First-principles data

CoIrMo$_2$ [P3m1, #156], biaxially strained by +1% in the (0001) plane; DFT (PBEsol); perpendicular strain ε$_⊥$ along the (0001) normal -0.701 %
GaMn [P4/mmm], on the lattice of NiMn; DFT (PBEsol); computed VBM–CBM gap 0.00 eV
In2Al4N5Sb [P3m1]; SCAN; N(E) within ~0.4 eV of E$_F$ 0.108 states/eV per atom
Cs2TlFeF6 [Fm-3m]; DFT (PBEsol); computed VBM–CBM gap 1.13 eV